Computed values

| Formula | Symmetry | Case | Theory | Result |
|---|---|---|---|---|
| gamma-Nb4N3 | No. 139 | silver on the niobium site (5-fold site), 1 in 20 | r2SCAN meta-GGA | energy of substitution 3.25 eV |
| Ca3Mg4La | No. 123 | neutral missing magnesium atom (next to 4 Ca and 4 La), 32-atom cell | DFT (PBEsol) | density of electronic states g(E) within roughly 0.4 eV on either side of the Fermi level 0.976 states/eV per atom |